rVV10 predicts that a two-dimensional (2D) nanosheet of Bi₂Te₂S has an IP of 5.50 eV.
PBEsol+D3(BJ) predicts that a two-dimensional (2D) nanosheet of In₂SeS (parallel-stacked bilayer, S on top of Se) (remark: doubtful) has an IP of 5.72 eV.
r2SCAN+D3(BJ) gives a two-dimensional (2D) nanosheet of Bi₂Te₃ (parallel-stacked bilayer with Te directly above non-interfacial Te) an IP of 5.08 eV.
PBE+D3(BJ) gives a sheet of SnSe2 (two layers, turned 180°, Se over Se) an IP of 5.93 eV.
HSE06@PBE gives a two-dimensional (2D) nanosheet of WSe₂ (double layer, interlayer rotation 180°, Se–Se eclipsed across the interface) an IP of 5.31 eV.
r2SCAN+D3(BJ) gives a two-dimensional (2D) nanosheet of BiSbSe₂Te (parallel-stacked bilayer, Se on top of Te) an IP of 5.62 eV.
r2SCAN+rVV10 predicts that a two-dimensional (2D) nanosheet of PtSe₂ (parallel bilayer, Se-on-Se stacking) has an IP of 5.60 eV.
r2SCAN+D3(BJ) predicts that a two-dimensional (2D) nanosheet of InS has an IP of 6.70 eV.
r2SCAN+rVV10 gives a two-dimensional (2D) nanosheet of MoTe₂ (parallel bilayer, Te-on-Te stacking) an IP of 5.07 eV.
LDA gives a two-dimensional (2D) nanosheet of MoSTe (bilayer, 180° twist, S on top of Mo) (remark: doubtful) an IP of 3.59 eV.
SCAN gives a two-dimensional (2D) nanosheet of Tl₂O (2L, θ = 180°, Tl aligned over a deeper Tl atom) an IP of 4.98 eV.
PBE gives a two-dimensional (2D) nanosheet of GeBrI (bilayer, 180° twist, I on top of Br) (remark: doubtful) an IP of 6.38 eV.
r2SCAN gives a two-dimensional (2D) nanosheet of HfSTe (bilayer, 180° twist, S on top of Hf) an IP of 5.46 eV.
LDA gives a two-dimensional (2D) nanosheet of Y₂Te₂Se an IP of 5.90 eV.
PBE gives a sheet of In2TeSe (remark: doubtful) an IP of 5.27 eV.
LDA gives a two-dimensional (2D) nanosheet of WSSe (parallel-stacked bilayer, S on top of Se) (remark: doubtful) an IP of 4.72 eV.
RPBE gives a two-dimensional (2D) nanosheet of WS₂ (bilayer, 180° twist, S on top of W) an IP of 5.25 eV.
LDA gives a two-dimensional (2D) nanosheet of BP an IP of 5.27 eV.
HSE06@PBE predicts that a two-dimensional (2D) nanosheet of CdCl₂ (double layer, interlayer rotation 180°, Cl–Cl eclipsed across the interface) has an IP of 8.91 eV.
PBE+D3(BJ) gives a two-dimensional (2D) nanosheet of GaTe (bilayer, parallel stacking, Te above a hollow site) (remark: doubtful) an IP of 4.81 eV.
r2SCAN+D3(BJ) predicts that a sheet of SnSSe (two layers, turned 180°, Se over S) (remark: doubtful) has an IP of 6.59 eV.
LDA gives a two-dimensional (2D) nanosheet of SnBiSbTe₄ (remark: doubtful) an IP of 5.25 eV.
HSEsol predicts that a sheet of Bi2SeTe2 (two layers, turned 180°, Te over Se) (remark: doubtful) has an IP of 6.19 eV.
HSEsol predicts that a sheet of SnZnTe2 (two layers, turned 180°, Te over Te) (remark: doubtful) has an IP of 6.18 eV.